DFT results

Q: What does HISS+SOC give for NaAg4Cl5 (space group I4/mmm)?
A: The calculated smallest direct gap is 4.642 eV, the hole mass (harmonic mean over directions) is 0.776 m_e, the shear modulus (Hill average) is 11.02 GPa, the Young's modulus (Hill average) is 30.35 GPa, the elastic constant C11 is 54.82 GPa and the elastic constant C12 is 36.31 GPa.

Q: What does HISS give for Pb5Se7 (space group C2/m) (at the lattice parameters of Sn5Se7) (remark: doubtful)?
A: The calculated smallest direct gap is 0.285 eV.

Task: estimate the PBEsol result for MgZn4S3Se2 (space group R3m) (+2.4% axial strain in the [1-100] direction).
Answer: calculated smallest direct gap 1.393 eV

Q: What does PBEsol give for SrCaNBr (space group P6_3mc)?
A: The calculated smallest direct gap is 2.179 eV.